When ThSnBr6 [P-6] is calculated with r2SCAN+rVV10, the net magnetic moment μ is 0.00 μB per atom.

We ran r2SCAN meta-GGA on LiIr2Al(100) [Fm-3m] and found that its specific surface energy is 2.27 J/m^2.